Task: estimate the r2SCAN molecular dynamics result for one impact of a neutral 25 eV Ar atom on HCl-treated α-cristobalite SiO2(101), 4.9 single silanols and 4.9 added HCl per nm² (θ = 0°, aim point 0.1 Å from the topmost Si atom, impact parameters 1.42 Å to Cl at 2.3 Å above the top and 0.07 Å to H at 0.8 Å above the top, T = 0 K, depth positive below the host's topmost atom and negative above) (remark: the total energy wasn't well conserved; one trajectory, not a mean).
Answer: kinetic energy of the slab (at 1.2 fs) 0.00 eV, kinetic energy of the slab (at 7.1 fs) 0.00 eV, kinetic energy of the slab (at 13 fs) 0.01 eV, kinetic energy of the slab (at 19 fs) 0.29 eV, kinetic energy of the slab (at 24 fs) 1.87 eV and kinetic energy of the slab (at 26.7 fs) 3.48 eV

Q: What does optB88-vdW//rev-vdW-DF2 give for the reaction cyclo[C(CHCH2)CHCHCHCH]* → cyclo[C(CCH2)CHCHCHCH]* + H* on Ru/Si-terminated CsCl-type RuSi(110) precovered with 14.4 Si per nm² (simulation cell of 0.97 nm² in the surface plane) (remark: the same calculation in rev-vdW-DF2 missed its lab check on clean surfaces' barriers; the barrier may be too high, as the path starts above the reactants' lowest state; the surface itself rearranges; the layer rearranges into a higher form than its reference, and a lower one may exist)?
A: The energy of the transition state less that on the clean surface, both relative to the gas is 0.33 eV.

Task: estimate the transition-state theory on HSE06-D3(BJ)//r2SCAN+rVV10 result for the reaction OH* + N2H4 → NHNH2* + H2O (surface group's replacement) on hydroxylated α-Al2O3(0001), with 15.3 bridging OH per nm² (1.37 nm² cell) (remark: not checked against measurements; a higher saddle may lie on the way; the product isn't quite the equation's; the products lie above the transition state).
Answer: log10 of the rate constant of crossing the barrier in s⁻¹ (from the adsorbed state, 100 °C) -27.0, log10 of the rate constant of crossing the barrier in s⁻¹ (from the adsorbed state, 200 °C) -18.4, log10 of the rate constant of crossing the barrier in s⁻¹ (from the adsorbed state, 300 °C) -12.8 and log10 of the rate constant of crossing the barrier in s⁻¹ (from the adsorbed state, 400 °C) -8.9

Q: What does LAK on r2SCAN geometries give for an In atom (bonded to 7 O; 3.72 Å from the defect) at interstitial H (charge +1; as a hydroxyl; nearest metals In at 2.5 Å, In at 2.5 Å, In at 2.7 Å, Ga at 2.7 Å and Ga at 2.7 Å) in amorphous In-Ga-O with In:Ga = 1:2 (remark: such values missed their lab check, which had only other elements; a learned potential made the glass)?
A: The quadrupole coupling C_Q of ¹¹⁵In is -115 MHz.

Q: What does r2SCAN+rVV10 give for a cluster of 2 Mg atoms on adsorbate-free Si(100) in the p(2×2) buckled-dimer reconstruction (most stable structure located, not reacted with the substrate) (remark: this method missed its lab check; may include a change of the surface itself)?
A: The binding energy per atom against isolated adatoms (positive if bound) is -0.07 eV and the energy to detach one atom as an isolated adatom is -0.14 eV.

Task: estimate the rev-vdW-DF2 result for Rh(EtCp)(chd) adsorbed on Rh(211) precovered with 1.1 (EtCp) per nm² (1.78 nm² cell, chd: 1,3-cyclohexadiene) (remark: an adsorbate's ring lies on the surface, and has nearly left its metal).
Answer: shortest bond from adsorbate Rh to surface Rh 2.68 Å, shortest bond from adsorbate C to surface Rh 2.15 Å, shortest bond from adsorbate H to surface Rh 1.99 Å, longest C-C bond length within the adsorbate 1.54 Å and longest Rh-C bond length within the adsorbate 2.39 Å

Q: What does ωB97M-V/C-PCM//B3LYP-D4 give for the aqueous SiH(SiH3)(OH)-H + H2O reaction (Si-H cleavage, Si cluster model) (in neat water with 3 additional explicit waters, associative route) (remark: this method missed its lab check)?
A: The Gibbs energy barrier at 25 °C (largest rise from the reactants or any minimum reached first) is 107.9 kJ/mol and the log10 of the Eyring rate per bond in s⁻¹ (25 °C, in pure water) is -6.1.

Q: What does DD-PBE0 on HSE06 geometries give for substitutional yttrium on the hafnium site complexed with hydrogen in an interstitial position in HfO4Si in I41/amd (charge -1, spin 1/2, about C1 symmetry, nucleus: Si with 4 O at 1.62 to 1.65 Å, 1.87 Å from the atom with the most spin) (remark: this charge is never the stable one)?
A: The net spin on the atom (in its Voronoi cell) is 0.001 electrons.

Q: What does HSE give for a Si atom (bonded to 4 Si at 2.31 to 2.35 Å; 4.0 Å from the defect's centre; 4.2 Å into the Si from the interface) at a Si vacancy (charge 0; 0.9 Å into the Si from the interface) in a stack of SiO2 on Si(111) (remark: one small model of the interface)?
A: The intrinsic-atomic-orbital (IAO) charge of Si (ground state) is -0.01 e.

Task: estimate the HISS result for interstitial H in amorphous In-W-Zn oxide (In:W:Zn = 3:1:2) (Fermi level at the conduction band minimum, against ½H2) (remark: a learned potential made the glass; not checked against measurements; single trapped electrons weren't searched, and may be lower in hybrids).
Answer: standard deviation over sites of the formation energy (charge +1) 0.19 eV, standard deviation over sites of the formation energy (charge -1) 0.53 eV and standard deviation over sites of the formation energy (charge -1, counting only the hydride at -1) 0.47 eV

Q: What does rev-vdW-DF2 give for gaseous Zn(C4H7)2 (C4H7 has SMILES [CH-]=C(C)C) (from the crystal with space group P21, Z = 16 per primitive cell)?
A: The dipole moment is 0.81 D.

Task: estimate the r2SCAN+rVV10 result for a bilayer of α-In2Se3-type Al2Te3 (fourfold side up) on α-In2Se3-type Al2Te3 (fourfold side down) in AbBcA CaBbC stacking (stacking sequence read from the bottom up, capital letters denote anions) (remark: not checked against measurements).
Answer: energy relative to AbBcA BcAaB stacking 10.27 meV per unit cell, interlayer spacing between the facing atomic planes 3.555 Å, interlayer shear mode of rigid layers 10.6 cm-1 and interlayer breathing mode of rigid layers 20.7 cm-1

Task: estimate the r2SCAN+rVV10 on rev-vdW-DF2 geometries result for an ordered monolayer of the carboxylic acid C3H6O2 (R-COOH → RCOO* + ½ H2, R = ethyl) on bare RuAl(110) (remark: this kind of calculation missed its lab check; r2SCAN+rVV10's magnetism here may be an artefact).
Answer: packing density with the lowest energy per molecule (out of 3.19, 3.99 and 5.32) 5.32 molecules/nm²

Q: What does r²SCAN give for Be on In's site next to O on P's site in zinc-blende InP in F-43m (charge +2, Cs symmetry, local vibrational mode: the 2nd highest of 8 found about its light atoms)?
A: The share of the mode's kinetic energy (on the defect's Be) is 0.41, the share of the mode's kinetic energy (on a P 1.60 Å from the defect's O) is 0.31, the share of the mode's kinetic energy (on the defect's O) is 0.28 and the angle of the motion from a ⟨100⟩ direction (for the defect's Be) is 21 degrees.

Task: estimate the r²SCAN result for an O atom (bonded to 4 In; 3.04 Å from the defect) at an O vacancy holding one H (charge +1; as H on metal; the missing O was bonded to 4 In; nearest metals In at 1.9 Å, In at 2.2 Å, In at 2.2 Å, In at 2.7 Å and In at 3.4 Å) in amorphous In2O3 (a-In2O3) (remark: such values missed their lab check; a learned potential made the glass).
Answer: quadrupole coupling C_Q of ¹⁷O -2.01 MHz and field-gradient asymmetry η 0.84

Task: estimate the r2SCAN molecular dynamics result for the recoil ejection of O from the surface of pristine monoclinic ZrO2(-111) (kick 25° from the outward normal at a random open azimuth to the outermost O, which has 2 O-Zr bonds to the surface, 1.33 nm² cell at 0 K, single trajectory after a 13.18 eV recoil).
Answer: greatest force pulling the O back 5.52 eV/Å, rise of the O at the greatest force 1.04 Å, angle of its flight from the normal (as the O comes clear) 60 degrees, kinetic energy of its lateral motion (as the O comes clear) 2.48 eV, kinetic energy of the slab (as the O comes clear) 0.61 eV and largest displacement in the slab (as the O comes clear) 0.41 Å

Q: What does r²SCAN give for F on O's site next to N on O's site in rhombohedral LaAlO3 in R-3c (charge 0)?
A: The Bader charge of Al (one atom 1.4 Å from the defect's centre) is 2.50 e, the Bader charge of La (mean over 2 atoms 2.3 Å from the defect's centre) is 2.13 e, the Bader charge of O (one atom 2.3 Å from the defect's centre) is -1.56 e, the Bader charge of O (one atom 2.9 Å from the defect's centre) is -1.55 e, the Bader charge of Al (one atom 3.0 Å from the defect's centre) is 2.50 e and the Bader charge of O (one atom 3.0 Å from the defect's centre) is -1.56 e.

Q: What does r²SCAN give for rhodium diffusion by exchange with a vacancy in Hf in P63/mmc (substituting for Hf, as a complex with a vacant Hf site) (remark: not checked against measurements)?
A: The migration barrier (within the (001) plane) is 0.79 eV, the upper bound on the migration barrier (in all three dimensions) is 0.85 eV, the top of the highest hop in which the guest moves (above the lowest guest-vacancy pair) is 0.79 eV and the solute-vacancy binding energy (positive if they attract) is 0.14 eV.

Q: What does r²SCAN give for H_i near the SiO2/GaN(1-100) interface (0.9 Å into the amorphous SiO2 from interface 2, bonded to 1 O at charge +1, bonded to 1 Si at charge -1, Fermi level at the VBM of GaN, against H2 molecules) (remark: one site in one model; not checked against measurements)?
A: The formation energy (charge +1) is -1.82 eV.

Q: What does GGA-PBEsol give for grain boundary diffusion of Mo in bcc W along the Σ3(111)[1-10] symmetric tilt boundary (remark: the same calculation in r2SCAN missed its lab check)?
A: The migration barrier of the pair of substitutional Mo and a vacancy on W sites (along [1-10]) is 0.77 eV, the migration barrier of the pair of substitutional Mo and a vacancy on W sites (along [11-2]) is 0.77 eV, the migration barrier of the Mo interstitial or interstitialcy (along [1-10]) is 1.62 eV and the migration barrier of the Mo interstitial or interstitialcy (along [11-2]) is 1.62 eV.

Q: What does DD-r2SCAN give for substitutional lutetium on the hafnium site complexed with an oxygen vacancy in monoclinic HfO2 in P21/c (ground-state structure at each charge state q) (remark: the supercell may bias an open shell's anisotropy; not checked against measurements)?
A: The slope of the formation energy with tensile biaxial strain in the (001) plane (charge 0) is -34 meV/% and the slope of the formation energy with tensile strain under uniaxial stress along [100] (charge 0) is -26 meV/%.

Task: estimate the r2SCAN+rVV10 result for the •As(Ga2As) dangling bond near the Al2O3/GaAs(001) interface with As termination (1.2 Å into the GaAs from interface 1, the upper As-terminated (001) face of GaAs against Al2O3, total charge 0, reaction: As• + H2O → As-OH + H) (remark: one path at one site in one model; the released atom ends up bonded, not free; not checked against measurements).
Answer: forward barrier 0.87 eV, reverse barrier 0.95 eV and reaction energy (final less initial state) -0.08 eV

Task: estimate the r²SCAN result for an In atom (neighbours O at 2.05, 2.05, 2.06 and 2.18 Å; nearest metal In at 3.16 Å; 2.43 Å from the defect) at an O vacancy (charge +2; the missing O was bonded to 4 In; nearest metals In at 2.4 Å, In at 2.4 Å, In at 2.5 Å, In at 2.6 Å and Zn at 3.7 Å) in amorphous In-Zn oxide (In:Zn = 5:1) (remark: not checked against measurements; a learned potential made the glass; without the cell's charged background, about 0.2 eV higher per unit of positive charge; with the core hole its sign may differ).
Answer: initial-state In 1s binding-energy shift (relative to its element's mean in the defect-free film) 0.82 eV and initial-state In 1s binding-energy shift (relative to the same atom without the defect) 0.71 eV

Task: estimate the r2SCAN+rVV10 result for the reaction SiCl4 → SiCl3* + Cl* (dissociative adsorption) on adsorbate-free amorphous InGaZnO4 (periodic cell with a 1.16 nm² cross section) (remark: one patch of a glass that a learned potential made).
Answer: zero-point correction to the activation barrier (from the adsorbed state) -0.01 eV, zero-point correction to the transition-state energy (relative to the separated reactants) 0.01 eV, zero-point correction to the adsorption energy before reaction 0.02 eV and zero-point correction to the reaction energy (from the separated reactants to the product) 0.04 eV